First-principles data

We ran SCAN on RbNbSe3 (space group Cmc2_1) ((001) in-plane biaxial strain of +1%) and found that its computed VBM–CBM gap is 0.16 eV.
We ran GFN1-xTB (tight binding) on W3MoSe8 (space group P-6m2) (-2.4% biaxial strain in the (0001) plane) (remark: doubtful: it relaxed to a cell whose proportions differ from the given one's by over 8%) and found that its computed VBM–CBM gap is 1.10 eV.
We ran SCAN on Ca2CdO3 (space group Immm) and found that its computed VBM–CBM gap is 2.59 eV.
When K2BaSnI6 (space group R3) is calculated with DD-r2SCANH, the computed VBM–CBM gap is 4.54 eV.
We ran RS-DDH on zinc-blende GaN (space group F-43m) (-3% biaxial strain in the (110) plane) and found that its computed VBM–CBM gap is 3.23 eV. Measurements on unstrained GaN (cubic, F-43m) find a band gap of 3.23 eV (300 K).
We ran DFT-r2SCAN on InGa2B2As5 (space group R3m) (in the InGa2B2P5 lattice) and found that its computed VBM–CBM gap is 0.00 eV.
We ran HISS+SOC on CuHg2GaSe3S (space group Cm) and found that its computed VBM–CBM gap is 1.07 eV.
We ran DFT (LDA) on Hf3TiPd2 (space group P4mm) and found that its computed VBM–CBM gap is 0.00 eV.
We ran DFT (LDA) on CrAl5 (space group P6322) (on the lattice of MoAl5) and found that its computed VBM–CBM gap is 0.00 eV.
When BaHfBi2O8 (space group C2/m) is calculated with evGW@r2SCAN, the computed VBM–CBM gap is 2.46 eV.
When MgCN2 (space group P63/mmc) is calculated with AM05, the computed VBM–CBM gap is 3.43 eV.
We ran HISS+SOC on Mg2AuCu (space group P4/mmm) and found that its computed VBM–CBM gap is 0.00 eV.